Computed values

* FeW3 in Fm-3m, (110) surface, 8.7 Å film: GGA-PBEsol magnetic moment per atom 0.4 μ_B/atom
* CaMnSi in P4/nmm, #129, (100) face, d_slab = 9.7 Å: GGA-PBEsol magnetic moment per atom 0.7 μ_B/atom
* CoCrS₂Br₂ in Pmm2, #25, 2D slab, 1-layer slab: rev-vdW-DF2 magnetic moment per atom 0.5 μ_B/atom
* BaMnGe in P4/nmm, #129: r²SCAN (remark: doubtful: this method may have relaxed the cell to another structure than the given one) magnetic moment per atom 0.8 μ_B/atom
* CrSb, (10-10) film, about 10 Å thick: GGA-PBEsol magnetic moment per atom 1.5 μ_B/atom
* L10 NiFe, (110) face, d_slab = 7.0 Å: r²SCAN magnetic moment per atom 1.8 μ_B/atom
* O3-potassium chromium disulfide, (112̄0) face, d_slab = 5.4 Å: r²SCAN magnetic moment per atom 0.6 μ_B/atom
* Cu2Sb-type manganese aluminum germanide in P4/nmm, #129, (100) face, d_slab = 9.6 Å: r²SCAN magnetic moment per atom 0.9 μ_B/atom